DFT results

Task: estimate the r2SCAN+U, with HSE06's ε∞ result for Fe2VO5 in C2/c.
Answer: static dielectric constant ε0 31.6

Task: estimate the r2SCANh result for Li₂AgAuS₂ in C2/m.
Answer: static dielectric constant ε0 17.7

Q: What does HSEsol give for CsHgScSe₃ in Cmcm?
A: The static dielectric constant ε0 is 20.0.

Task: estimate the DFT-r2SCAN result for NaBa₄Be₂Zr₂B₆O₁₈ICl₂ in P4₂nm.
Answer: static dielectric constant ε0 9.6

Task: estimate the r2SCAN+U, with HSE06's ε∞ result for copper titanate (CuTiO₃) in P1̄.
Answer: static dielectric constant ε0 21.4

Task: estimate the DFT-r2SCAN result for TaO(AsO₄) in Cmc2₁.
Answer: static dielectric constant ε0 15.3

Task: estimate the DFT-r2SCAN result for InSb₂Se₄Cl in C2/m.
Answer: static dielectric constant ε0 38.3

Q: What does r2SCAN, with HSE06's ε∞ give for lithium superoxide (LiO₂) in Cccm?
A: The static dielectric constant ε0 is 6.0.

Measurements on NiTa2O6 (P42/mnm) find a static permittivity of 25 (ceramic, at microwave frequency).
Task: estimate the r2SCAN+U, with HSE06's ε∞ result for trirutile-type nickel tantalate.
Answer: static dielectric constant ε0 29.6

Task: estimate the r2SCANh result for Na₃Ag₂AuS₃ in Pnma.
Answer: static dielectric constant ε0 8.5

Task: estimate the HSEsol result for CaI₂Cl₄ in Imma.
Answer: static dielectric constant ε0 10.7

Q: What does r2SCAN+U, with HSE06's ε∞ give for FeTaO4 in I41md?
A: The static dielectric constant ε0 is 47.5.

Q: What does r2SCAN+rVV10 give for KCd₂AlTe₄ in I4̄2m?
A: The static dielectric constant ε0 is 12.6.

Q: What does r2SCAN+rVV10 give for Zn3Ru8Te19 in Pmn21?
A: The static dielectric constant ε0 is 20.7.

Task: estimate the r2SCAN+rVV10 result for BeGaAsTe in R3m.
Answer: static dielectric constant ε0 10.9

Q: What does HSEsol give for IrSiTe in P21/c?
A: The static dielectric constant ε0 is 20.2.

Q: What does DFT-r2SCAN give for barium perrhenate (BaRe₂O₈) in I4̄?
A: The static dielectric constant ε0 is 5.7.

Q: What does DFT-r2SCAN give for Ba2WO5 in Cmc21?
A: The static dielectric constant ε0 is 19.1.

Q: What does HSEsol give for Li2Zr3Pt2AuIn3 in I-4m2?
A: The static dielectric constant ε0 is 22.7.

Q: What does DFT-r2SCAN give for Hf₂TiO₆ in Pbcn?
A: The static dielectric constant ε0 is 29.9.

Experimentally, BiAlO3 (R3c) has a static permittivity of 94.2 (rhombohedral, ceramic, 298 K).
Q: What does r2SCANh give for rhombohedral BiAlO₃?
A: The static dielectric constant ε0 is 44.2.

Task: estimate the PBE0 result for Mg2Ti3O8 in P-1.
Answer: static dielectric constant ε0 24.0

Task: estimate the DFT-r2SCAN result for Na4LiAgAl2F12 in R3.
Answer: static dielectric constant ε0 8.8

Q: What does DFT-r2SCAN give for KMg₄(PO₄)₃ in Pnnm?
A: The static dielectric constant ε0 is 6.4.